We ran r²SCAN on neutral interstitial Li in hexagonal H6 La1 O6 Y1 [P$\bar{6}$] (28-atom host supercell, chemical potentials taken from the elemental phases) and found that its formation energy E$_{f}$ is 0.63 eV.
When a neutral vacant Ti site in tetragonal Al6 Ta1 Ti1 [P4/mmm] (32-atom host supercell, chemical potentials taken from the elemental phases) is calculated with PBEsol, the formation energy E$_{f}$ is 2.70 eV.
We ran LAK on a neutral Al-on-Si antisite (site 2 of 2) in AlSi2TaO8 [I-4m2] (24-atom cell, from the pure elements) (remark: doubtful: it includes the strain energy of another functional's geometry) and found that its formation energy E$_{f}$ is 2.98 eV.
When a neutral S vacancy (site 6 of 6) in WMoS3Se [P3m1] (36-atom cell, from the pure elements) is calculated with PBE+D3(BJ), the formation energy E$_{f}$ is 3.56 eV.
When a neutral Ga-on-As antisite defect (site 1 of 5) in rhombohedral ordered Ga$_{0.8}$Al$_{0.2}$As [R3m] (30-atom host supercell, chemical potentials taken from the elemental phases) is calculated with PBE, the formation energy E$_{f}$ is 1.92 eV.
When a neutral Zn vacancy (site 4 of 6) in Zn6SSe5 [P1] (24-atom cell, from the pure elements) is calculated with PET-OMat-S (machine-learned potential), the formation energy E$_{f}$ is 3.23 eV.
When a neutral vacant Ta site (site 4 of 4) in rhombohedral C3 Ta4 [R3m] (28-atom supercell, C-rich conditions) is calculated with PBEsol, the formation energy E$_{f}$ is 4.53 eV.
We ran PBE+D3 on neutral interstitial Cu in trigonal ordered GaTe$_{0.5}$Se$_{0.5}$ [P$\bar{3}$m1] (32-atom host supercell, chemical potentials taken from the elemental phases) (remark: doubtful: it includes the strain energy of another functional's geometry) and found that its formation energy E$_{f}$ is 1.36 eV.